Compound; Case; Theory; Remark; Result
a free-standing (111) film of 3 cation layers cut from monoclinic (P21/c) ZrO2; with 4 × (O replaced by 2 F) on each face per 49 Å² cell; r2SCAN+rVV10; "not checked against measurements; the k-mesh can miss a band edge"; electron affinity measured from the bulk E_C to the mean of the two surface vacuum levels 5.45 eV
free-standing (111) slab of polar orthorhombic (Pca21) HfO₂ with 5 cation layers; polar axis c, 1×2 cell, with 3 × (OH⁻ added on the positive face and H⁺ added on the negative face) per 90 Å² cell; one-shot HSE06 on r2SCAN+rVV10 orbitals and geometries; "not checked against measurements; sensitive to the arrangement of H; the k-mesh can miss a band edge"; "χ (bulk CBM, P⁺ surface) 1.16 eV; E_ea relative to the bulk conduction-band edge (negatively polarised face) 0.31 eV"
unsupported 5-cation-layer Hf₀.₅Zr₀.₅O₂ (1̄11) slab cleaved from the monoclinic P21/c phase; Hf and Zr in alternate planes, with 4 × (O replaced by 2 F) on each face per 44 Å² cell; one-shot HSE06 on r2SCAN+rVV10 orbitals and geometries; "not checked against measurements; the k-mesh can miss a band edge"; "electron affinity from the bulk band edge for the surface with the higher vacuum level 5.20 eV; electron affinity E_vac − E_C (bulk E_C, lower of the two faces' vacuum levels) 5.15 eV"